crystal	method	remark	result
amorphous Hf0.9Sc0.1O1.95/GaN gate stack	r2SCAN with hybrid band edges	a learned potential made the glass	valence-band offset (GaN minus Hf0.9Sc0.1O1.95) 1.171 eV
Ni3W gate on amorphous Al2O3	r2SCAN with HSE06 band edges	a learned potential made the glass; doubtful	p-type Schottky barrier 3.976 eV
largely disordered AlCu on amorphous HfSiO4 with 4.5 O/nm² between them	r2SCAN with HSE06 band edges	a learned potential made the glass; doubtful	p-type Schottky barrier 4.737 eV
amorphous Ti0.6Er0.4O1.8/GaN gate stack	r2SCAN with hybrid band edges	a learned potential made the glass; 4f levels left out	valence-band offset (GaN minus Ti0.6Er0.4O1.8) 1.017 eV